{"formula": "Al3InP4 (thickness 1.1 um, dopant conc. 1E+15 cm-3)", "xc": "diode avalanche simulation with ionisation coefficients from HSE06-matched PBE bands and PBE phonons", "breakdown voltage [V]": 73.4}
{"formula": "10-µm-thick 3C-C drift layer doped to 1 × 10¹⁶ cm⁻³", "xc": "VASP (PBE)", "breakdown voltage [V]": 1310, "electrons' drift velocity at breakdown [10⁷ cm/s]": 1.65}
{"formula": "layer of sphalerite-structure BN 9 micrometres thick containing 2 × 10¹⁵ dopants per cubic centimetre", "xc": "VASP (PBE)", "breakdown voltage [V]": 3150, "field at which electrons ionise 10⁴ times per cm [MV/cm]": 7.30, "holes' ionisation threshold [eV]": 6.45}
{"formula": "6 µm of 3C-BP, doped to 1e16 cm⁻³", "xc": "VASP (PBE)", "breakdown voltage [V]": 149, "peak field at breakdown [MV/cm]": 0.759, "field at which electrons ionise 10⁴ times per cm [MV/cm]": 0.759, "electrons' drift velocity at breakdown [10⁷ cm/s]": 1.31}
{"formula": "Ga2AsP with a dopant density of 1.5 × 10¹⁶ cm⁻³ over a thickness of 0.9 µm", "xc": "VASP (mBJ)", "breakdown voltage [V]": 42.2, "electrons' ionisation threshold [eV]": 3.16}
{"formula": "AlGaAs2 (thickness 1.1 um, dopant conc. 1E+15 cm-3)", "xc": "VASP (mBJ)", "breakdown voltage [V]": 45.4, "electrons' drift velocity at breakdown [10⁷ cm/s]": 0.521, "field at which holes ionise 10⁴ times per cm [MV/cm]": 0.456}
{"formula": "10 µm of 2H-GaN, doped to 6e15 cm⁻³", "xc": "PBE bands corrected to HSE06 with PBE electron-phonon scattering, in energy-diffusion and device equations", "breakdown voltage [V]": 1380, "peak field at breakdown [MV/cm]": 1.97}
{"formula": "1.4 µm of GaIn3P4, doped to 3e16 cm⁻³", "xc": "VASP (mBJ)", "breakdown voltage [V]": 64.0, "log10 of the tunnelling current at breakdown [A/cm²]": -16.2, "electrons' ionisation threshold [eV]": 3.18, "electrons' drift velocity at breakdown [10⁷ cm/s]": 0.512, "field at which holes ionise 10⁴ times per cm [MV/cm]": 0.541}
{"formula": "7 µm of 4H-SiC, doped to 1e16 cm⁻³", "xc": "VASP (mBJ)", "breakdown voltage [V]": 1080, "holes' ionisation threshold [eV]": 4.29}
{"formula": "InP (thickness 0.7 um, dopant conc. 1E+15 cm-3)", "xc": "VASP (PBE)", "breakdown voltage [V]": 26.9, "log10 of the tunnelling current at breakdown [A/cm²]": 1.92, "field at which holes ionise 10⁴ times per cm [MV/cm]": 0.300}
{"formula": "AlAs (thickness 1.1 um, dopant conc. 1E+15 cm-3)", "xc": "VASP (mBJ)", "breakdown voltage [V]": 55.0, "field at which holes ionise 10⁴ times per cm [MV/cm]": 0.589}